According to r2SCAN ΔSCF on r2SCAN+rVV10 geometries, a surface Co atom (bonded to 9 Co, and to C and S of the adsorbate; 0.3 Å above the adsorbate-free surface's top heavy atom) beside reacted thiophene (rearranged) on bare Co(0001) slab (coverage 1.19 per nm²) (remark: its lab check passed, but had no case like this; its calibration, in a metal, may not carry over; other products may be lower; about the mean of a spin-split line) has a Co 2p3/2 core-electron binding energy (CEBE) from EF on a scale anchored to one measured line of 778.38 eV. At the optB88-vdW//rev-vdW-DF2 level, adsorbed Mo(CH3)Cl2 on Mo(110) (remark: the same calculation in rev-vdW-DF2 missed its lab check; some starts fell apart, so it may be short-lived) shows an E_form using solid Mo and CH4, HCl and H2 gases as references of -2.46 eV. At the PBE0-D3(BJ)//ωB97X-D3(BJ) level, the dissociation of gaseous Nb(SH)3 into Nb(SH)2 and SH (remark: not checked against measurements; the neutral has a lower form) shows a 0 K bond dissociation energy of 3.54 eV. At the r2SCAN+rVV10 level, the reaction S-S + HF → S-F + H-S of one molecule with one S-S bond in GeS2 in non-crystalline form (at one 2.06 Å bond picked for a low transition state, with the attacked S bonded to 2 S, and the leaving S to 1 S and 1 Ge at an angle of 96° to the bond, before the molecule comes) (remark: a learned potential made the glass) shows a q_Bader(attacked S) of 0.02 e and a Bader charge of the leaving sulfur of -0.35 e. According to ωB97M-V//ωB97X-D3(BJ), the gas-phase dissociation ZnMe(tBu)⁻ → ZnMe + tBu⁻ (remark: not checked against measurements; more diffuse functions might bind the anion more; the ion is at best metastable) has a dissociation energy (T = 0 K) of 2.28 eV. According to harmonic transition-state theory on r2SCAN+rVV10//rev-vdW-DF2, the decomposition of surface-bound AlHF to surface-bound AlF and hydrogen adatom on Ir(111) (remark: the same calculation in rev-vdW-DF2 missed its lab check on barriers; a bond is so stretched that an adsorbate may be little more than its pieces; no saddle was found on the path) has a 200 °C forward rate constant, log10(k/s⁻¹) of 11.7, a 300 °C forward rate constant, log10(k/s⁻¹) of 12.1 and a 400 °C forward rate constant, log10(k/s⁻¹) of 12.3. At the r2SCAN+rVV10 level, the reaction HfCp(NMe2)3 → C11H22HfN3* + H* (by C-H scission; HfCp(NMe2)3 = (cyclopentadienyl)tris(dimethylamido)hafnium) at a full inhibitor layer of 1,2,4-triazole (bound by triazole → C2H3N3*; 2.7 per nm²) on W(110) (clean surface) (1.48 nm² cell) shows a partial charge of the reacting W atom at the transition state from Bader analysis of 0.47 e, a partial charge of the reacting C atom at the transition state from Bader analysis of 0.55 e and a partial charge of the reacting H atom at the transition state from Bader analysis of -0.36 e. According to r2SCAN+rVV10, anatase-type TiO2 containing 1 oxygen vacancy and 2 Ti-site Al for every 24 formula units (lowest arrangement found, stress-free, space group P2/m, the ideal anatase cell's axes a ≤ b) (remark: this method missed its lab check) has an ω_soft (E ∥ a) of 209 cm-1, a soft phonon frequency for polarization along b of 251 cm-1, an ω_soft (E ∥ c) of 315 cm-1, a proportion of the ionic dielectric response along a arising from the soft phonon of 0.10, a soft-mode fraction of the ionic dielectric constant along b of 0.37 and a soft-mode fraction of the ionic dielectric constant along c of 0.14. According to PBE0-D3(BJ)//ωB97X-D3(BJ), the gas-phase dissociative ionization e⁻ + SnCl3(NHtBu) → SnCl2(NHtBu)⁺ + Cl + 2 e⁻ (remark: not checked against measurements) has an Eth (thermochemical, 0 K) of 11.17 eV. According to ωB97M-V//ωB97X-D3(BJ), the gas-phase dissociation SeH(NEtMe) → SeH + NEtMe (remark: not checked against measurements) has a 0 K bond dissociation energy of 1.95 eV. According to CCSD(T)//ωB97X-D3(BJ), the gas-phase dissociation SiH(NEt2) → SiH + NEt2 (remark: not checked against measurements) has a 0 K bond dissociation energy of 4.08 eV. At the RPBE level, an Al-site vacancy (VAl) in LiAl [Fd-3m] (remark: the same calculation in r2SCAN missed its lab check on diffusion in compounds; its lowest form is Li vacancy plus Li on Al's site) shows a migration barrier of 1.21 eV and a migration barrier relative to the lowest metastable state along the path of 0.81 eV. At the DD-r2SCAN level, Te on O's site in β-Ga2O3 [C2/m] (on the O site with 3 Ga neighbours at a mean 1.91 Å, net spin 0 μB at charge +6 and 1 μB at charge +5, in a metastable form at charge +6) (remark: it has rearranged away from the named sites; the same atoms are lower as another defect; one charge is never the lowest (negative U); an unsure charge correction; such barriers missed their lab check, and real ones can be far lower) shows an Eb (Marcus), electron capture, q = +6 of 0.26 eV. According to r²SCAN, N substituting for S at the I2 intrinsic stacking fault on (0001) in CdS [P63mc] (charge -1) (remark: not checked against measurements) has a dopant segregation energy at the site closest to the fault plane, taken from the side of the polar fault with the lower dopant energy, negative values meaning segregation is favored of 0.048 eV and a minimum segregation energy over sites near the planar fault, for the side of the polar fault on which the defect has the lower energy, negative if bound to the fault of 0.015 eV. At the transition-state theory on HSE06-D3(BJ)//r2SCAN+rVV10 level, the etch step (*Ge)SiI3 + I2(g) → *GeI + SiI4(g) (I2 breaking the last Si-Ge back bond) on Ge(111) with a single hydrogen atom chemisorbed on each first-layer germanium atom (1.25 nm² cell) (remark: r2SCAN+rVV10 missed its lab check on barriers; a lower path may exist) shows a log10 reaction rate (s⁻¹ per free site, from gas, 1 Torr, 250 °C) of -9.2, a log10 reaction rate (s⁻¹ per free site, from gas, 1 Torr, 600 °C) of -4.6, a log10(k/s⁻¹) for barrier crossing from the adsorbed state at 25 °C of -18.0, a log10(k/s⁻¹) for barrier crossing from the adsorbed state at 250 °C of -4.9 and a log10(k/s⁻¹) for barrier crossing from the adsorbed state at 600 °C of 2.0. According to PBEsol on rescaled r2SCAN geometries, a free-standing 0.72 nm thick (100) film of Cu [Fm-3m] (4 atomic layers, with 7.8 N atoms/nm² adsorbed in an ordered layer on the top face, 300 K, current along [001]) (remark: not checked against measurements) has a ballistic conductance per unit width for a Fermi level shift of -0.2 eV of 5.90 G₀/nm, a ballistic conductance per unit width for a Fermi level shift of -0.1 eV of 5.44 G₀/nm, a ballistic conductance per unit width for a Fermi level shift of +0.1 eV of 5.12 G₀/nm and a ballistic conductance per unit width for a Fermi level shift of +0.2 eV of 5.23 G₀/nm. At the transition-state theory on r2SCAN+rVV10 level, methylsilane adsorbed on methylated a-SiO2 (SiOCH model) with 2.8 Si-CH3 and 1.4 OH per nm² (1.45 nm² cell, gas at 10 Pa) (remark: not checked against measurements; one patch of a glass that a learned potential made; the slab may have a lower form) shows a log10(equilibrium coverage) of the molecularly adsorbed species at 250 °C, as a fraction of sites and with reactions neglected of -7.6. At the DD-PBE0 on HSE06 geometries level, a Fe-for-Si substitution (FeSi) in β-Si3N4 [P63/m] (charge -2, spin 2, about Cs symmetry, nucleus: Fe with 4 N at 1.95 to 1.97 Å, part of the defect and with the most spin) shows an atomic spin population (Voronoi partitioning) of 3.575 electrons. At the r2SCAN+rVV10 level, the reaction O-Sn(iPr)(NMe2)2* + H2O → O-Sn(iPr)(NMe2)(OH)* + HNMe2 (co-reactant's ligand exchange; following O-H* + Sn(iPr)(NMe2)3 → O-Sn(iPr)(NMe2)2* + HNMe2; the grafted Sn is bonded to two O of the surface) on amorphous InGaZnO4 with 6.9 OH per nm² (1.16 nm² cell) (remark: not checked against measurements; one patch of a glass that a learned potential made) shows a pre-reaction adsorption energy, negative when bound of -0.87 eV, an E_rxn (separated products vs. separated reactants) of -0.29 eV, an energy of reaction from isolated reactants to isolated products, at the best site identified of -0.48 eV, a pre-desorption reaction energy, from separated reactants to adsorbed products of -0.68 eV and a product desorption energy of 0.39 eV. At the r²SCAN level, Cl substituting for Si at the (011) twin boundary in MnP-type NiSi (one solute atom per 0.66 nm²) (remark: not checked against measurements) shows a segregation energy at the most stable site, relative to a substitutional site in bulk NiSi (negative = favorable segregation) of -0.37 eV. According to r2SCAN+rVV10, TiCl4 adsorption on AlN(0001) covered by OH on 0.75 and H2O on 0.25 of the top Al atoms (coverage 1.00 per nm², intact) (remark: the slab has an unscreened polarization field; the surface is metastable, as it has a lower form; a bond of the surface opens) has a Q_Bader(adsorbate), net of -0.04 e and a vacuum-level change caused by the adsorbate of 0.88 eV. At the LAK on r2SCAN geometries level, 4H-SiC:P (P63mc, [P] = 1.0×10²¹ cm⁻³, 2.08% of Si sites) (periodic array of neutral dopants, site beside 4 C (quasi-cubic), at the undoped r2SCAN lattice, site symmetry 3m, no spin-orbit coupling) (remark: not checked against measurements; another form is close in energy, and other methods may prefer it) shows a Fermi level referenced to the CBM in the charged, jellium-compensated undoped cell with as many conduction electrons of 0.326 eV. According to HSE06-D3//r2SCAN+rVV10, AlMe3 adsorbed on Si(111), with one Cl on each top Si atom (coverage 0.87 per nm², intact) (remark: not checked against measurements; at best metastable, as a reacted form is lower in r2SCAN+rVV10) has an adsorption energy with respect to half a free trimethylaluminium dimer of 0.11 eV. At the ωB97X-D3(BJ) level, gaseous SbH3⁻ (doublet, anion of: antimony trihydride) (remark: the ion is at best metastable) shows a Hirshfeld atomic charge of Sb of -0.48 e, a least positive Hirshfeld charge at a single H center of -0.20 e, a maximum H partial atomic charge (Hirshfeld) of -0.12 e, a Sb Hirshfeld spin population of 0.61, a lowest integrated spin density on a single H atom (Hirshfeld partitioning) of 0.02 and a highest Hirshfeld spin population among the hydrogen atoms of 0.19. At the ωB97M-V/C-PCM//B3LYP-D4 level, the aqueous cleavage of the Si-O bond of SiF3-OSO2OH (a cluster model of SiO2 in sulfuric acid) by HF with H3O⁺ (3 further explicit waters, etchant at 1 mol/L, its parts already together, associative path) (remark: this method missed its lab check; the change with temperature is unreliable) shows a log10 of the Eyring rate constant per bond (s⁻¹) at 80 °C and 1 M preassociated etchant of 3.8. At the HSE06 on r2SCAN geometries level, an O atom (bonded to 2 In, 1 Ga and 1 Zn; 2.99 Å from the defect) at an O vacancy holding two H (charge +2; as one H on metal and a hydroxyl; the missing O was bonded to 2 In, 1 Ga and 1 Zn; nearest metals Zn at 2.0 Å, Ga at 2.1 Å, In at 2.5 Å, In at 2.9 Å and Ga at 3.2 Å) in amorphous phase of In-Ga-Zn-O with 1:2:1 cation stoichiometry (remark: such values missed their lab check; a learned potential made the glass) shows a ¹⁷O C_Q of 2.23 MHz. According to PBE0-D3(BJ), the gas-phase reaction Sn(CH2tBu)Cl3 → SnCl3 + CH2tBu has a reactant Sn-C distance to the leaving group of 2.138 Å, a sum of Wiberg-Mayer bond orders to the leaving ligand of 0.85, a relaxed force constant of the dissociating bond of 201 N/m, a Σq_Bader over the atoms of the leaving ligand, reactant state of -0.18 e and a vertical electronic dissociation energy (unrelaxed fragments) of 308 kJ mol⁻¹. According to rev-vdW-DF2, surface decomposition of Ti(CH3)* to Ti(CH2)* + H* on the Si termination of TiSi2(111) in the C54 phase (remark: the barrier may be too low, as DFT didn't follow the whole path) has a C-H bond length in the transition state (breaking bond) of 1.59 Å, a transition-state imaginary-mode wavenumber with immobile slab atoms, sign dropped of 1106 cm-1, a net Bader charge of the adsorbate at the transition state of 0.13 e and a zero-point vibrational energy correction to the forward reaction barrier of -0.09 eV. According to rev-vdW-DF2, NH3 on the Co/Si-terminated (110) surface of CoSi2 (remark: this method missed its lab check) has an Ead (negative = bound) of -1.03 eV. At the ωB97M-V//PBE0-D3(BJ) level, the gas-phase reaction YI3 → YI2 + I (remark: not checked against measurements) shows a bond strength as the dissociation enthalpy at T = 298 K of 364.4 kJ mol⁻¹, a Gibbs free energy of reaction at 298 K and 1 bar of 324 kJ mol⁻¹, a Gibbs free energy of reaction at 500 K and 1 bar of 294 kJ mol⁻¹ and a Gibbs free energy of reaction at 700 K and 1 bar of 264 kJ mol⁻¹. At the optB88-vdW//rev-vdW-DF2 level, the decomposition of surface-bound CH3CH2C to surface-bound CH3CHC and hydrogen adatom on Rh(111) (remark: not checked against measurements) shows a ΔrE for separately adsorbed species of 0.18 eV. According to rev-vdW-DF2, an ordered monolayer of the carboxylic acid C19H38O2 (R-COOH → RCOO* + H*, R = octadecyl, H* on a surface anion) on bare monoclinic WO3(001) (1.84 molecules per nm², 1 per cell) (remark: protons moved, so the layer isn't quite the equation's product) has a n(gauche) for the tail bonds of 0 per cell, an average number of bonds formed with the substrate of 1 per molecule and a distance from the adsorbed molecule's O to the surface W it is bonded to of 2.18 Å.